Calculated properties

crystal, space group, theory, remark, result
tetragonal AuCd2InS4, I-42m, PET-MAD-S 1.6+D3(BJ) (machine-learned potential), without LO-TO splitting, highest optical phonon frequency at Γ 311 cm-1
Cu2CdGeS2Te2, Fmm2, r²SCAN, -, volume 24 Å^3/atom
rhombohedral Cu3Ni3C2, R32, GGA-PBEsol, -, volume 10 Å^3/atom
hexagonal NaNbS2, P-6m2, GGA-PBEsol, -, electron band mass 0.52 m_e